Calculated properties

compound & case & functional & remark & result \\
\hline
a-HfO2 slab with 6.7 surface OH per nm² & reaction C6H5S* + H* → PhSH at a full inhibitor layer of benzenethiol (bound by PhSH + OH* → C6H5S* + H2O; 4.2 per nm²), 1.19 nm² supercell & transition-state theory on ωB97M-V//r²SCAN+rVV10 & r2SCAN+rVV10 missed its lab check on layers' densities and losses; one patch of a glass that a learned potential made & k_B T² d ln k_fwd/dT at 250 °C 0.64 eV; lg(k_forward/s⁻¹) at 250 °C 6.8; log10 of the back-reaction rate constant in s⁻¹ at 250 °C 8.9; Arrhenius activation energy of the gaseous product's desorption step, 250 °C 1.28 eV; decadic logarithm of the rate constant for release of the gaseous product from the surface in s⁻¹ at 250 °C 5.7 \\
a-Al2O3 slab with 7.2 surface OH per nm² & reaction C6H5S* + H* → PhSH at a full inhibitor layer of benzenethiol (bound by PhSH + OH* → C6H5S* + H2O; 2.7 per nm²), 1.11 nm² supercell & transition-state theory on HSE06-D3(BJ)//r²SCAN+rVV10 & r2SCAN+rVV10 missed its lab check on layers' densities and losses; one patch of a glass that a learned potential made; the reference surface relaxed to a lower form; the slab has a lower form & k_B T² d ln k_fwd/dT at 250 °C 0.26 eV; lg(k_forward/s⁻¹) at 250 °C 10.6; log10 of the back-reaction rate constant in s⁻¹ at 250 °C 8.8 \\